compound, symmetry, system, functional, remark, result
Hf0.5Zr0.5O2 in space group Pca2₁ (No. 29), -, "(111) film at -3% biaxial strain, one quasi-random Hf16Zr16O64 cell", PBEsol, not checked against measurements, mean static permittivity (at fixed strain) 22.8; static permittivity normal to the film (at fixed strain) 24.7; mean optical permittivity 5.35; static permittivity along the long axis a (at fixed strain) 19.7; static permittivity along b (at fixed strain) 24.3; static permittivity along the polar axis c (at fixed strain) 24.4
Al7 In1 N8, "Cm, monoclinic", "Si incorporated on the In sublattice, an ordered alloy", HSE06, -, "distance from the Si atom to its nearest neighbour, N (charge +1) 1.77 Å; displacement of the Si atom from the lattice site (charge +1) 0.03 Å"
"dried amorphous SiO2, with strained, exposed Si and 1.4 free OH per nm²", -, "Si atom (in F3Si; bonded to 3 F, and to O of the surface) of reacted SiF4 (split into F3Si (on O) and F (on Si)), coverage 0.69 per nm²", r2SCAN on r2SCAN+rVV10 geometries, "one small patch, and a learned potential made the glass; the surface is metastable, as it has a lower form; other products may be lower", "Bader charge of Si (ground state) 3.27 e; Bader charge of Si (with the core hole, counting its charge) 3.61 e; adsorbate's gain of Bader electrons with the core hole (which overstates the charge transfer) 0.26"
the reaction CO2* → CO* + O* on Ni/Si-terminated NiSi(111), -, -, RPBE//rev-vdW-DF2, not checked against measurements, reaction energy (each species adsorbed separately) -0.59 eV